First-principles data

NbOI<sub>2</sub>-structured monolayer NbOBr<sub>2</sub>, at -2% strain along the halogen-bridged axis with the other axis held, in a form with the cell's two metals shifted opposite ways, on the polar form's lattice by DFT (PBEsol) (remark: not checked against measurements) → total energy with respect to the polar structure 7.10 meV per 8-atom cell
NbOI<sub>2</sub>-structured monolayer NbOCl<sub>2</sub>, at -2% strain along the halogen-bridged axis with the other axis held, in a form with the cell's two metals shifted opposite ways, on the polar form's lattice by DFT (r2SCAN) (remark: not checked against measurements) → total energy with respect to the polar structure 12.68 meV per 8-atom cell
single-layer NbOI<sub>2</sub> sheet with the NbOI<sub>2</sub>-type lattice, in a form with no polar shift, on its own relaxed lattice by DFT (PBEsol) (remark: not checked against measurements) → total energy with respect to the polar structure 0.19 meV per 8-atom cell